Calculated properties

SrAl2HfO6 (Imm2) (+3% biaxial strain in the (100) plane) was studied in PBE, where its a equals 5.290 angstrom, its lattice constant b equals 7.735 angstrom, its c lattice constant equals 5.407 angstrom, its density equals 6.246 g/cc, its mean nearest-neighbour (NN) spacing equals 1.987 angstrom and its minimum first-shell coordination distance d_min of Al equals 1.882 angstrom. 4H-tin(IV) sulfide was studied in PBE+D3(BJ), where its ΔHf equals -0.53 eV per atom. As measured, SnS2 (P-3m1) has a formation enthalpy of -167 kJ/mol (298 K). BaAlSiH (P3m1, no. 156) (-0.5% biaxial strain in the (0001) plane) was studied in rSCAN, where its hole eff. mass (directional harmonic avg.) equals 0.783 mₑ. MoSSe (P-6m2, no. 187) (-1.6% uniaxial strain along [1-100]) was studied in CHGNet 0.3.0+D3(BJ) (machine-learned potential), where its strain energy equals 1.796 meV per atom and its stress along the uniaxial loading direction (positive for tension) equals -1.952 GPa.